Computed values

Cu4In5Sn3 (I-42m, tetragonal); BEEF-vdW; calculated band-gap energy 0.00 eV
BaO3 (Aea2), (010) surface, 14.3 Å film; LDA; electron affinity χ 2.28 eV
Pd6AuZn2, (010) film, about 11 Å thick ({001} on the underlying tetragonal axes), with Pt for the outermost Pd; BLYP; electronic density of states near the Fermi level (within about 0.2 eV) 0.684 states/eV per atom
Ga4Al3P7 (R3, rhombohedral), Ge_P (site 3 of 3), 1 out of 21; r2SCAN; length of lattice vector a 10.25 Å; lattice parameter c 9.477 Å; average distance from the dopant site to its 4 nearest neighbors 2.406 Å; volume change per atom 0.655 %
YNiAl4Ge2 (R-3m), (11-20) surface, 6.1 Å film; HSE06; electronic density of states near the Fermi level (within about 0.2 eV) 0.293 states/eV per atom
LaHf2Zn9 (R-3m), neutral Hf vacancy, 36-atom cell, from the pure elements; PBEsol; defect formation energy 2.14 eV
Cs2OsO2Cl4 (I4/mmm, tetragonal); r2SCAN; CBM effective mass 5.60 m0
(11-20) Sr2PtNiO6 surface (R-3, rhombohedral), d_slab = 11.1 Å; PET-OMAD-S (machine-learned potential); surface energy 0.99 J/m²
V5RuGa2 (P-4m2, tetragonal), Fe_V (site 1 of 2), 1 out of 20; PBEsol; substitution energy E_sub 0.12 eV
In7GaSe4S4 (P3m1, trigonal), Sb_S (site 2 of 4), 1 out of 12; HSE06+D3(BJ); calculated largest eigenvalue gap in the neighborhood of the Fermi level 0.638 eV; calculated energy of the lowest unoccupied state relative to the highest occupied state 0.000 eV
Mg4La2PdAu (Amm2), Cu substituting for Au, 1 in 4; HSE06; electronic density of states near the Fermi level (within about 0.4 eV) 0.486 states/eV per atom
(010) Ba2HfOS3 surface (Immm, orthorhombic), d_slab = 12.4 Å; r2SCAN+D3(BJ); electron affinity χ 2.64 eV